- IrSbP [No. 14], (001) in-plane biaxial strain of +1.6%, no out-of-plane cell relaxation: DFT-PBEsol electron effective mass 0.51 m_e
- CoCaNaH6 [No. 216]: SCAN electron effective mass 0.74 m_e
- CH8N4O4S [P-1]: rVV10 (remark: doubtful: the cell isn't fully relaxed) electron effective mass 4.89 m_e
- Sn2BO3Br [No. 150]: DFT (r2SCAN) electron effective mass 0.80 m_e
- SnTi2HfS8 [No. 156], P = 2 GPa: r2SCAN+D3(BJ) electron effective mass 0.99 m_e
- C10O10Re2 [C2/c]: rVV10 electron effective mass 2.29 m_e
- CuLiRbAs [No. 11], (001)-plane biaxial strain: +2%: DFT-PBEsol electron effective mass 0.29 m_e
- naphthalene (C10H8), P = 1.5 GPa: DFT (LDA) electron effective mass 2.98 m_e
- ordered ZnS0.8Te0.2 [No. 82]: DFT (r2SCAN) electron effective mass 0.17 m_e
- LuF3 [Pmmn], on the lattice of LaF3: DFT-PBEsol electron effective mass 0.48 m_e
- 36H-SiC, (0001)-plane biaxial strain: -1.5%: GFN1-xTB (tight binding) electron effective mass 0.75 m_e [observed: unstrained SiC (alpha, wurtzite, P63mc): electron mass = 0.6 m_e (300 K)]
- ZrCdN2 [No. 141]: hybrid DFT (HSE06) (remark: doubtful: the result may have an error that comes from the set-up or the analysis) electron effective mass 0.33 m_e
- GaBN2 [No. 115], [110] axis strained uniaxially by -1%: DFT-PBEsol (remark: doubtful: the result may have an error that comes from the set-up or the analysis) electron effective mass 0.46 m_e
- Li4Ta3NbO12 [Im-3m]: DFT-PBEsol (remark: doubtful) electron effective mass 0.40 m_e
- C8H6O4S2W [P-1], at 3 GPa: rVV10 (remark: doubtful: the cell isn't fully relaxed) electron effective mass 3.41 m_e
- C20H13Br2Sb [P-1]: r2SCAN+D4 (remark: doubtful) electron effective mass 4.39 m_e
- GeSi13 [No. 8], P = 0.5 GPa: DFT (LDA) (remark: doubtful) electron effective mass 0.25 m_e
- ordered Mg0.5Hg0.25Zn0.25Se0.25Te0.75 [No. 38]: DFT-PBEsol electron effective mass 0.07 m_e
- C2N4O4S3 [No. 15], (001)-plane biaxial strain: -1%: rVV10 electron effective mass 2.74 m_e
- ScHgCsF6 [No. 149]: DFT (r2SCAN) electron effective mass 0.95 m_e
- In2BeSiN4 [No. 121]: DFT (LDA) electron effective mass 0.20 m_e
- HgZn2Te3 [Cm], Cm order: DFT-PBEsol electron effective mass 0.04 m_e
- NbSeSH [No. 160]: AM05 electron effective mass 0.67 m_e
- HfAg2SO6 [No. 225]: DFT-PBEsol electron effective mass 0.32 m_e
- SnHgAg2S2Te2 [No. 42]: TASK (remark: doubtful: the gap is so narrow that the bands may be inverted) electron effective mass 0.08 m_e
- LuAlH6 [R-3m], at 6 GPa: DFT (LDA) electron effective mass 0.26 m_e
- ordered Sc0.25Al0.5Ga0.25N [No. 65]: mTASK electron effective mass 0.53 m_e
- Rb2GeBr2I2 [No. 139]: DFT-PBEsol electron effective mass 0.17 m_e
- ordered InGaTe1.5Se1.5 [No. 8]: r2SCAN+D3(BJ) electron effective mass 0.13 m_e
- SrKP [No. 129]: DFT-PBEsol electron effective mass 0.27 m_e
- C18H12N4 [No. 2], (001)-plane biaxial strain: +1.5%: r2SCAN+D3(BJ) electron effective mass 1.38 m_e
- VNbO5 [No. 9]: LAK (remark: doubtful) electron effective mass 2.02 m_e